Simulation summary

Crystal & Symmetry & System & Functional & Remark & Result \\
\hline
Nb1 V2 & No. 227 & - & v2-sregTM & doubtful: the average over energy may be far from the value at the Fermi level itself, and can even change the other way & density of states within about 0.4 eV of the Fermi level 1.329 states/eV per atom \\
iridium monoboride & No. 187 & - & r2SCAN & - & density of states within about 0.4 eV of the Fermi level 0.325 states/eV per atom \\
MnAl6 & Cmcm & Re substituting for Mn, 1 in 4 & BEEF-vdW & - & density of states within about 0.4 eV of the Fermi level 0.327 states/eV per atom \\
TiNb5Co6 & Immm & - & r2SCAN & - & density of states within about 0.4 eV of the Fermi level 0.885 states/eV per atom \\
As1 B4 In4 P2 Sb5 & No. 42 & - & MS-PBEl & - & density of states within about 0.4 eV of the Fermi level 0.096 states/eV per atom \\
A15 V3Ge & No. 223 & Sb(Ge), 1 in 8 & r²SCAN+SOC & - & density of states within about 0.4 eV of the Fermi level 1.137 states/eV per atom \\
Hf2ZrTiN4 & P4/mmm & Nb substituting for Zr, 1 in 4 & r2SCAN & - & density of states within about 0.4 eV of the Fermi level 0.366 states/eV per atom \\
Zr3NbTe8 & R-3m & Al substituting for Nb, 1 in 4 & r2SCAN & - & density of states within about 0.4 eV of the Fermi level 0.386 states/eV per atom \\
TiAl3-type Pd3In & - & Ge(In), 1 in 8 & MGGAC & - & density of states within about 0.4 eV of the Fermi level 0.429 states/eV per atom \\
Pt1 Sb1 Se1 & No. 156 & - & r²SCAN+D3(BJ)+SOC & - & density of states within about 0.4 eV of the Fermi level 0.414 states/eV per atom \\
Al3 Ru2 & No. 139 & Pb(Ru), 1 in 18 & HSE06 & - & density of states within about 0.4 eV of the Fermi level 0.174 states/eV per atom \\
Hf1 Re3 S4 Te4 & No. 160 & V(S) (q = 0) (next to 1 Hf and 2 Re), 24-atom cell & optB86b-vdW & - & density of states within about 0.4 eV of the Fermi level 0.539 states/eV per atom \\
Al1 Cr6 P1 & No. 200 & Cu(Cr), 1 in 24 & r2SCAN & - & density of states within about 0.4 eV of the Fermi level 0.710 states/eV per atom \\
Ca1 Hf2 N4 Sc1 & No. 74 & Hf(Sc) (q = 0), 32-atom cell & HSE12s & - & density of states within about 0.4 eV of the Fermi level 0.164 states/eV per atom \\
Co3 Ru3 W2 & No. 187 & - & HSE06 & - & density of states within about 0.4 eV of the Fermi level 0.473 states/eV per atom \\
Cu1 Ir1 Mg2 O6 & No. 146 & V(Mg) (q = 0) (site 1 of 2), 40-atom cell & rev-vdW-DF2 & - & density of states within about 0.4 eV of the Fermi level 0.582 states/eV per atom \\
In1 Mg3 Zn1 & No. 12 & - & SCAN+rVV10 & - & density of states within about 0.4 eV of the Fermi level 0.365 states/eV per atom \\
Ti3Si2Ge4 & C2 & - & vdW-DF-cx & - & density of states within about 0.4 eV of the Fermi level 0.444 states/eV per atom \\
Sr3InO & Pmma & neutral In vacancy, 30-atom cell & HSE06 & - & density of states within about 0.4 eV of the Fermi level 0.455 states/eV per atom \\
Au1 Mn1 Se4 & No. 10 & - & r2SCAN & - & density of states within about 0.4 eV of the Fermi level 0.382 states/eV per atom; spin polarisation near the Fermi level -15.04 %; largest spin moment on one atom 2.944 μB \\
iron carbide & No. 62 & - & PBEsol & doubtful & density of states within about 0.4 eV of the Fermi level 0.985 states/eV per atom \\
Ag1 Au5 Ca1 La2 & No. 38 & - & r²SCAN+D4+SOC & - & density of states within about 0.4 eV of the Fermi level 0.584 states/eV per atom \\
Hf4 N4 Ti1 V1 & No. 8 & - & optB88-vdW & - & density of states within about 0.4 eV of the Fermi level 0.456 states/eV per atom \\
Ba8AuAg3 & R-3m & neutral Ba vacancy (next to 3 Ag), 24-atom cell & r2SCAN & - & density of states within about 0.4 eV of the Fermi level 1.087 states/eV per atom \\